{"formula": "silicon-rich hydrogenated amorphous silicon nitride (SiN:H) with 13% H (modelled as Si52N56H16)", "case": "reaction Si-Si + H2 → Si-H + H-Si of one molecule with one Si-Si bond, at one 2.37 Å bond picked as typical, with the attacked Si bonded to 1 H, 2 N and 1 Si, and the leaving Si to 2 N and 2 Si at angles of 105°, 115° and 124° to the bond, in the product", "xc": "r²SCAN+rVV10", "remark": "the glass is a bond-switching model", "r(Si_attacked···Si_leaving) [Å]": 3.84, "Si(attacked)–H(attacking, from the molecule) distance [Å]": 1.46, "r(attacking H···transferred H) [Å]": 2.40, "distance d(Si–H) between the leaving and transferred atoms [Å]": 1.45}
{"formula": "bare NiSi(010), in the setting Pnma, whose b is the shortest axis", "case": "C atom (bonded to 3 H and B, and to Ni of the surface) of intact adsorbed BMe3, coverage 0.89 per nm²", "xc": "PBEsol ΔSCF on r²SCAN+rVV10 geometries", "remark": "its lab check passed, but had no case like this; the thin slab distorts; the surface is metastable, as it has a lower form", "C 1s binding energy (referenced to the Fermi level, calibrated to one measured line) [eV]": 284.10}